When Be₂MgZn₂O₅ [Cm] is calculated with DFT (PBEsol), the mean distance from Zn to its 4 nearest neighbours is 1.958 Å and the mean distance from Mg to its 4 nearest neighbours is 1.948 Å.

When a neutral V vacancy (next to 2 C and 3 O) in Al3V3C4O4 [Pm] (28-atom cell, from the pure elements) is calculated with optB88-vdW (remark: doubtful: it includes the strain energy of another functional's geometry), the formation energy is 1.0 eV.

We ran DFT (PBEsol) on the (010) face of SnSiO₄ [Cmmm] (16.1 Å thin film) and found that its ionization energy is 7.2 eV.

We ran DFT (PBE) on a neutral Zr monovacancy (V_Zr) in HfZrH₄ [C2/m] (24 atoms per supercell, pure elements as reference) and found that its formation energy is 2.4 eV.

When a neutral Ge monovacancy (V_Ge) in a sheet of GeSb₂Se₂Te₂ (calculated in a cell of 28 atoms) is calculated with hybrid DFT (HSE06), the computed widest gap near the Fermi level is 0.918 eV and the computed gap between filled and empty levels is 0.918 eV.

When a neutral Li interstitial (Liᵢ) in Sn₅SiGe₆ [P31m] (36 atoms per supercell, pure elements as reference) is calculated with DFT (PBEsol) (remark: doubtful: it includes the strain energy of another functional's geometry), the formation energy is -0.4 eV.

When SnSi3Ge4 [P-43m] is calculated with PET-OMat-S (machine-learned potential), the volume is 24 Å³ per atom.

When the (010) face of Hg₂ZnTe₃ [Imm2] (13.8 Å thin film) is calculated with DFT (r2SCAN), the surface energy is 0.2 J/m².

When WMoSi4 [C2/m] is calculated with SevenNet-0 (machine-learned potential), the bulk modulus is 213 GPa.

We ran DFT (PBEsol) on the (100) face of SnPtTe₄ [C2/m] (16.4 Å thin film) and found that its work function is 4.6 eV.

When TaNbS₄ [P-3m1] is calculated with PBE+D3(BJ), the lattice constant a is 3.324 Å and the lattice constant c is 23.05 Å.

We ran DFT (PBEsol) on the (0001) face of beta-tin nitride [P6₃/m] (6.9 Å thin film) and found that its surface energy is 1.4 J/m².